Q: What does DFT-r2SCAN give for an interstitial O2 molecule in amorphous InGaZnO4 of low density (5.53 g/cm³) (at a site beside a void where it rests at charge 0 as a triplet O2 molecule, with O bonded to no metal, and O bonded to no metal) (remark: a learned potential made the glass; not checked against measurements, and a related check on crystals missed; one site in one model)?
A: The (0/2-) charge transition level below the CBM is -0.04 eV, the (0/-) charge transition level below the CBM is -0.19 eV and the (-/2-) charge transition level below the CBM is 0.10 eV.